* InGa3Se4, Hg substituting for In in a sheet, 1 in 4: DFT-r2SCAN (remark: doubtful) conduction band minimum below the vacuum level 5.52 eV
* Mn1 Ni2 (I4/mmm, #139): DFT-PBE density of states N(E) averaged over approximately EF ± 0.2 eV 0.970 states/eV per atom, average Fermi velocity 2.951 10⁵ m/s, spin polarization P close to the Fermi level -12.99 %, largest atomic spin magnetic moment 3.257 μB